Calculated properties

Task: estimate the DFT-r2SCAN result for trigonal Hg3Zn5S6Se2 in P3m1, No. 156 (remark: doubtful: the gap is so narrow that the bands may be inverted).
Answer: orientationally averaged effective hole mass (harmonic average) 0.189 m_e

Task: estimate the DFT-r2SCAN result for SrCaZr2O6 in I-42m.
Answer: orientationally averaged effective hole mass (harmonic average) 1.068 m_e

Q: What does DFT-PBEsol give for cubic Cs2AgIrCl6 in Fm-3m, No. 225?
A: The orientationally averaged effective hole mass (harmonic average) is 2.300 m_e.

Q: What does DFT-r2SCAN give for orthorhombic K2TlPO4 in Imm2, No. 44 (ε_biax = +0.75% in the (001) plane) (remark: doubtful)?
A: The orientationally averaged effective hole mass (harmonic average) is 1.400 m_e.

Task: estimate the DFT-PBEsol result for cubic Ag2HfWO6 in Fm-3m, No. 225.
Answer: orientationally averaged effective hole mass (harmonic average) 1.785 m_e

Q: What does LDA (VWN) give for orthorhombic YScGaN3 in Imm2, No. 44?
A: The orientationally averaged effective hole mass (harmonic average) is 0.455 m_e.

Q: What does DFT (LDA) give for triclinic C7H6ClNO2 in P-1, No. 2 (under 4.5 GPa pressure)?
A: The orientationally averaged effective hole mass (harmonic average) is 2.078 m_e.

Q: What does rVV10 give for triclinic C10H12Sb2O4 in P-1, No. 2 (remark: doubtful)?
A: The orientationally averaged effective hole mass (harmonic average) is 3.446 m_e.